We ran TPSS on tetragonal cesium lead tribromide (CsPbBr3) (#127) and found that its calculated band gap is 2.01 eV. When the (100) surface of ZrRhPdAl (I-4m2) (8.3 Å film) is calculated with optB86b-vdW, the calculated band gap is 0.00 eV. We ran HSE06 on the (10-10) face of hexagonal intermetallic MgLaCu2 (#194) (7.9 Å film) and found that its calculated band gap is 0.00 eV. We ran PBEsol on the (100) face of tetragonal yttrium zirconium arsenide (Y2ZrAs3) (#139) (8.0 Å film) and found that its calculated band gap is 0.00 eV. When the (10-11) face of rhombohedral intermetallic PtAg (#166) (7.2 Å film) is calculated with r²SCAN, the calculated band gap is 0.00 eV. When hexagonal Zn2Ca2SiGe (#187) is calculated with HSE06, the calculated band gap is 0.00 eV. We ran PBEsol on the (100) face of tetragonal cesium sodium tantalum sulfide (CsNa2TaS4) (#121) (14.4 Å film) and found that its calculated band gap is 2.32 eV. We ran r²SCAN+rVV10 on a sheet of V2Pt3Se5Te5 (Cm) (1 layer) and found that its calculated band gap is 0.00 eV. We ran r²SCAN on the (110) face of orthorhombic intermetallic TaCo (#63) (4.2 Å film) and found that its calculated band gap is 0.00 eV. We ran HSE06 on Ti3Si5Ge (C2) and found that its calculated band gap is 0.00 eV. We ran HSE06 on the (010) face of monoclinic CdCu2SiS3Se (#8) (3.9 Å film) and found that its calculated band gap is 2.80 eV. When the (11-20) face of rhombohedral vanadium iron aluminum silicide (VFe4AlSi2) (#166) (9.8 Å film) is calculated with WC, the calculated band gap is 0.00 eV.